DFT (LDA) run on h-ZrRuP (space group #189), +1% biaxial strain parallel to (11-20), zero out-of-plane strain (remark: doubtful: the average over energy may be far from the value at the Fermi level itself, and can even change the other way) finished: density of electronic states g(E) within roughly 0.2 eV on either side of the Fermi level = 0.654 states/eV per atom
mTASK run on rhombohedral C2GeSi (space group #160), pressure: 8 GPa finished: density of electronic states g(E) within roughly 0.2 eV on either side of the Fermi level = 0.211 states/eV per atom
DFT-HSE06 run on tetragonal tantalum cobalt nickel silicide (Ta2Co3NiSi4) (space group #115), using the Hf2Co3NiSi4 cell parameters finished: density of electronic states g(E) within roughly 0.2 eV on either side of the Fermi level = 0.209 states/eV per atom, spin polarisation in the vicinity of the Fermi level = 2.75 %, maximum local spin moment = 1.448 μB
DFT-PBEsol run on monoclinic gold bismuth telluride (Au3BiTe4) (space group #12) finished: density of electronic states g(E) within roughly 0.2 eV on either side of the Fermi level = 0.356 states/eV per atom
DFT-PBEsol run on cubic Pd-Al compound Pd3Al (space group #221) finished: density of electronic states g(E) within roughly 0.2 eV on either side of the Fermi level = 0.808 states/eV per atom, avg. Fermi velocity vF = 3.507 10⁵ m/s
DFT-r2SCAN run on tetragonal yttrium cobalt phosphide (Y2Co5P2) (space group #123) finished: density of electronic states g(E) within roughly 0.2 eV on either side of the Fermi level = 0.409 states/eV per atom, spin polarisation in the vicinity of the Fermi level = 13.70 %, maximum local spin moment = 1.394 μB
BLYP run on tetragonal hafnium vanadium silicide (Hf2VSi2) (space group #127) finished: density of electronic states g(E) within roughly 0.2 eV on either side of the Fermi level = 0.556 states/eV per atom
DFT-HSE06 run on cubic Nb-Pd-Pt compound Nb6PdPt (space group #200) (remark: doubtful) finished: density of electronic states g(E) within roughly 0.2 eV on either side of the Fermi level = 0.668 states/eV per atom
DFT-PBEsol run on NiAlSn (space group F-43m) finished: density of electronic states g(E) within roughly 0.2 eV on either side of the Fermi level = 0.334 states/eV per atom, avg. Fermi velocity vF = 9.663 10⁵ m/s, GH = 54.30 GPa, Hill-averaged Young's modulus = 140.9 GPa, elastic stiffness constant C11 = 188.7 GPa, elastic stiffness constant C12 = 79.65 GPa
rev-vdW-DF2 run on β-NiGa finished: density of electronic states g(E) within roughly 0.2 eV on either side of the Fermi level = 0.439 states/eV per atom, avg. Fermi velocity vF = 6.877 10⁵ m/s
HSEsol run on tetragonal Pt-Cu compound Pt5Cu3 (space group #123) finished: density of electronic states g(E) within roughly 0.2 eV on either side of the Fermi level = 0.699 states/eV per atom
DFT (LDA) run on orthorhombic Ta-V-Pd compound Ta4VPd (space group #38), +3% axial strain in the [100] direction finished: density of electronic states g(E) within roughly 0.2 eV on either side of the Fermi level = 0.972 states/eV per atom
DFT-HSE06 run on CrV3P4 (space group Pm), -2% biaxial strain in the (001) plane (remark: doubtful: the average over energy may be far from the value at the Fermi level itself, and can even change the other way) finished: density of electronic states g(E) within roughly 0.2 eV on either side of the Fermi level = 0.349 states/eV per atom
mTASK run on tetragonal platinum fluoride (PtF2) (space group #136) (remark: doubtful: a missing or small moment may come from starting with too little spin, or none) finished: density of electronic states g(E) within roughly 0.2 eV on either side of the Fermi level = 0.730 states/eV per atom
BEEF-vdW run on trigonal In2AlNAs2 (space group #164) finished: density of electronic states g(E) within roughly 0.2 eV on either side of the Fermi level = 0.391 states/eV per atom
mTASK run on hexagonal calcium nickel silicide (CaNiSi2) (space group #194), -1% axial strain in the [0001] direction finished: density of electronic states g(E) within roughly 0.2 eV on either side of the Fermi level = 0.255 states/eV per atom
DFT (LDA) run on V2Cr3 (space group I4/mmm) finished: density of electronic states g(E) within roughly 0.2 eV on either side of the Fermi level = 0.645 states/eV per atom
DFT-HSE06 run on tetragonal Ti-Ta-Sn compound Ti2TaSn (space group #131), +2% equibiaxial strain in (001) finished: density of electronic states g(E) within roughly 0.2 eV on either side of the Fermi level = 1.154 states/eV per atom, E(ε) − E(0) = 7.009 meV/atom, mean in-plane stress (negative in compression) = 3.658 GPa
BEEF-vdW run on Nb6AlGa (space group Amm2) finished: density of electronic states g(E) within roughly 0.2 eV on either side of the Fermi level = 0.606 states/eV per atom
DFT-HSE06 run on monoclinic Sr-Hg-In-Bi compound SrHg2InBi (space group #12), +2% biaxial strain parallel to (010), zero out-of-plane strain (remark: doubtful) finished: density of electronic states g(E) within roughly 0.2 eV on either side of the Fermi level = 0.135 states/eV per atom
MGGAC run on HfTiNi2Si2 (space group Amm2), +3% biaxial strain in the (001) plane, other dimensions held (remark: doubtful: the average over energy may be far from the value at the Fermi level itself, and can even change the other way) finished: density of electronic states g(E) within roughly 0.2 eV on either side of the Fermi level = 0.499 states/eV per atom
rMS-RPBEl run on tetragonal hafnium oxide (Hf2O) (space group #136) finished: density of electronic states g(E) within roughly 0.2 eV on either side of the Fermi level = 0.414 states/eV per atom
DFT-PBEsol run on tetragonal La-Co-Sn compound La5CoSn (space group #123), -1.2% equibiaxial strain in (001) finished: density of electronic states g(E) within roughly 0.2 eV on either side of the Fermi level = 1.213 states/eV per atom, E(ε) − E(0) = 2.201 meV/atom, mean in-plane stress (negative in compression) = -0.973 GPa
DFT-PBEsol run on tetragonal Ti3HfCN3 (space group #123), +4.5% axial strain in the [110] direction finished: density of electronic states g(E) within roughly 0.2 eV on either side of the Fermi level = 0.386 states/eV per atom, E(ε) − E(0) = 27.41 meV/atom, tension-positive uniaxial stress = 18.53 GPa
vdW-DF-C09 run on rhombohedral Mg-Rh-Pd-Ag compound Mg4RhPd2Ag (space group #166), +1% equibiaxial strain in (0001) finished: density of electronic states g(E) within roughly 0.2 eV on either side of the Fermi level = 0.412 states/eV per atom
LAK run on orthorhombic Mo4Ge3Sn (space group #38), pressure: 1 GPa finished: density of electronic states g(E) within roughly 0.2 eV on either side of the Fermi level = 0.699 states/eV per atom
DFT (LDA) run on TaW2Re4 (space group I4mm) finished: density of electronic states g(E) within roughly 0.2 eV on either side of the Fermi level = 0.821 states/eV per atom
DFT (LDA) run on orthorhombic Fe-Pt-Pd-Ni compound FePtPd3Ni3 (space group #25) finished: density of electronic states g(E) within roughly 0.2 eV on either side of the Fermi level = 1.293 states/eV per atom, spin polarisation in the vicinity of the Fermi level = -49.33 %, maximum local spin moment = 2.993 μB
MS-B86bl run on tetragonal Ag-Ni compound Ag3Ni (space group #123) finished: density of electronic states g(E) within roughly 0.2 eV on either side of the Fermi level = 0.622 states/eV per atom, avg. Fermi velocity vF = 4.887 10⁵ m/s
LDA (VWN) run on CuAuBiSn2 (space group P3m1) finished: density of electronic states g(E) within roughly 0.2 eV on either side of the Fermi level = 0.449 states/eV per atom
DFT (LDA) run on Pd2Se3 (space group R-3), on the lattice of Pd2Te3 finished: density of electronic states g(E) within roughly 0.2 eV on either side of the Fermi level = 0.532 states/eV per atom
DFT (LDA) run on Ni2SnSb (space group P-6m2) finished: density of electronic states g(E) within roughly 0.2 eV on either side of the Fermi level = 0.508 states/eV per atom, avg. Fermi velocity vF = 6.386 10⁵ m/s